Calculated properties

| compound | system | method | remark | E_barrier for adlayer penetration, from the gas phase [eV] |
|---|---|---|---|---|
| adsorbed Nb(CH3)3Cl2 on the silicon-terminated (10-12) surface of NbSi2 already bearing 3.3 N(CH3)2 per square nanometer | simulation cell of 1.53 nm² in the surface plane | rev-vdW-DF2 | the search may have missed a lower arrangement of the layer; a rough estimate, and no saddle; the path's top lies elsewhere | 0.91 |
| Ir(Me-amd)(CO)2 adsorbed on Ir(111) precovered with 6.2 CH3 per nm² | 1.61 nm² cell, Me-amd: N,N'-dimethylacetamidinate | optB88-vdW//rev-vdW-DF2 | a rough estimate, and no saddle | 0.42 |
| H2 adsorption on the Ru/Si-terminated CsCl-type RuSi(110) surface bearing 15.4 F per nm² | simulation cell of 0.97 nm² in the surface plane | RPBE//rev-vdW-DF2 | the layer has a lower arrangement that the search missed; the search may have missed a lower arrangement of the layer; may include a further rebuilding of the surface; the layer is metastable; a rough estimate, and no saddle | 1.19 |
| TiCl4 adsorbed on Si-terminated C54-TiSi2(111) precovered with 17.6 H per nm² | 1.36 nm² cell | optB88-vdW//rev-vdW-DF2 | the layer has a lower arrangement that the search missed; the search may have missed a lower arrangement of the layer; may include a further rebuilding of the surface; a rough estimate, and no saddle; the path's top lies elsewhere | 0.09 |